orthorhombic Li3RhO4 (space group Cmmm) by OFR2 (remark: not the ground state) => net spin moment 0.25 μB per atom